First-principles data

When C9H3Co2FO6 (space group C2/c) is calculated with r²SCAN+rVV10, the shortest H–C distance is 1.08 Å, the shortest C–O distance is 1.24 Å, the smallest carbon–carbon separation d_min is 1.39 Å, the shortest Co–O distance is 1.95 Å and the shortest Co–F distance is 2.09 Å.

We ran r2SCAN on AgAlP2S6 (space group Fdd2) and found that its shortest P–S distance is 2.02 Å, its shortest Al–S distance is 2.41 Å and its shortest Ag–S distance is 2.78 Å.

When Mo11Cr5 (space group Pm) is calculated with r2SCAN, the smallest chromium–chromium separation d_min is 2.65 Å and the shortest Mo–Cr distance is 2.66 Å.

When Ac2MgRhO6 (space group P21/c) is calculated with r2SCAN, the shortest Rh–O distance is 1.97 Å, the shortest Mg–O distance is 2.03 Å and the shortest Ac–O distance is 2.56 Å.

When TaFeRhAl (space group F-43m) is calculated with r2SCAN, the shortest Fe–Al distance is 2.63 Å, the shortest Ta–Fe distance is 2.63 Å and the shortest Ta–Rh distance is 2.63 Å.

We ran r²SCAN+rVV10 on Ba3In2As4 (space group C2/c) and found that its shortest In–As distance is 2.65 Å and its shortest Ba–As distance is 3.21 Å.

When HfZrNiIr (space group F-43m) is calculated with r2SCAN, the shortest Hf–Ir distance is 2.80 Å, the shortest Hf–Ni distance is 2.80 Å and the shortest Zr–Ni distance is 2.80 Å.

When Sr2CaBN3 (space group P4/mmm) is calculated with r2SCAN, the shortest B–N distance is 1.35 Å, the shortest Sr–N distance is 2.39 Å and the shortest Ca–N distance is 2.63 Å.

We ran r2SCAN on Sr2PdPt3Sn4 (space group P-4m2) and found that its shortest Pt–Sn distance is 2.66 Å, its shortest Pd–Sn distance is 2.67 Å and its shortest Sr–Pd distance is 3.50 Å.

We ran r²SCAN+U on RaMn2O4 (space group P21/m) and found that its shortest Mn–O distance is 1.90 Å and its shortest Ra–O distance is 2.61 Å.

When RhPd3Sn2 (space group Pmc21) is calculated with r2SCAN, the shortest Pd–Sn distance is 2.64 Å and the shortest Rh–Sn distance is 2.67 Å.

We ran r²SCAN+U on Cr2Ti4O11 (space group P-1) and found that its shortest Ti–O distance is 1.87 Å and its shortest Cr–O distance is 1.93 Å.